Simulation summary

zinc blende Si$_{0.5}$Ge$_{0.5}$ [#216], W substituting for Si, an ordered alloy, charge 0, spin 1, about Td symmetry, nucleus: W with 4 Ge at 2.48 to 2.49 Å, part of the defect and with the most spin
functional: DFT-HSE06
integrated spin magnetization in the atom's Voronoi volume: 1.794 electrons
s-orbital spin population in the atom's PAW sphere: 0.140 electrons
p-orbital spin population in the atom's PAW sphere: -0.002 electrons
atomic d spin population ρ$_{d}$ (PAW sphere): 1.387 electrons
f component of the site's PAW-sphere spin magnetisation: -0.001 electrons

hafnium orthosilicate [#141], Al substituting for Si neighboring Ti substituting for Hf, charge 0, spin 1/2, about Cs symmetry, nucleus: Si with 4 O at 1.63 Å, 3.19 Å from the atom with the most spin
functional: r²SCAN on HSE06 geometries
integrated spin magnetization in the atom's Voronoi volume: -0.002 electrons

zinc blende carborundum, Au substituting for Si, 3C polytype, charge 0, spin 3/2, about Td symmetry, nucleus: Si with 4 C at 1.89 Å, 5.34 Å from the atom with the most spin, mean of 12 alike
functional: DFT-HSE06
integrated spin magnetization in the atom's Voronoi volume: 0.000 electrons

monoclinic zirconium oxide, Ga substituting for Zr neighboring Ta substituting for Zr, charge -1, spin 1/2, about C1 symmetry, nucleus: Ta with 7 O at 2.02 to 2.22 Å, part of the defect and with the most spin
functional: PBEsol on HSE06 geometries
integrated spin magnetization in the atom's Voronoi volume: 0.448 electrons

C [Fd-3m], Mg on C's site next to a vacancy of C, charge -2, spin 1, about D3d symmetry, nucleus: C with 3 C at 1.50 Å and 1 Mg at 2.07 Å, with the most spin, mean of 6 alike
functional: r²SCAN on HSE06 geometries
integrated spin magnetization in the atom's Voronoi volume: 0.243 electrons

polar orthorhombic hafnium dioxide [#29], Ti substituting for Hf neighboring an O-site vacancy, charge -1, spin 1/2, on the O site with 4 Hf at a mean 2.18 Å, about C1 symmetry, nucleus: Hf with 6 O at 2.05 to 2.22 Å, 3.35 Å from the atom with the most spin, mean of 2 alike
functional: DFT-HSE06
remark: the electron may be partly the host's own
integrated spin magnetization in the atom's Voronoi volume: -0.014 electrons
s-orbital spin population in the atom's PAW sphere: -0.001 electrons
atomic d spin population ρ$_{d}$ (PAW sphere): -0.007 electrons

α-quartz SiO2 [P3221], Hf on Si's site next to Zr on Si's site, charge +1, spin 1/2, about C1 symmetry, nucleus: Si with 4 O at 1.60 to 1.62 Å, 3.28 Å from the atom with the most spin
functional: DFT-HSE06
integrated spin magnetization in the atom's Voronoi volume: 0.000 electrons

wurtzite aluminium nitride [#186], C substituting for N neighboring C substituting for N, charge +3, spin 1/2, about Cs symmetry, nucleus: Al with 3 N at 1.81 to 2.19 Å, 2 C at 1.93 to 2.24 Å and 2 Al at 2.61 Å, 2.24 Å from the atom with the most spin
functional: DD-PBE0 on HSE06 geometries
integrated spin magnetization in the atom's Voronoi volume: 0.104 electrons